| Crystal | System | Method | Remark | Elastic constant C11 [GPa] | Elastic constant C22 [GPa] | Elastic constant C33 [GPa] | Elastic constant C23 [GPa] | Elastic constant C13 [GPa] | Elastic constant C12 [GPa] |
|---|---|---|---|---|---|---|---|---|---|
| Ce-substituted Pca2₁ Hf0.5Zr0.5O2, 6.25% of cation sites | biaxially strained (-3%) (001) film, one Hf15Zr15Ce2O64 special quasi-random supercell, monodomain state, direction 1 the long axis and direction 3 the polar axis, with P measured from fluorite | r2SCAN meta-GGA | not checked against measurements | 461 | 402 | 432 | 164 | 150 | 214 |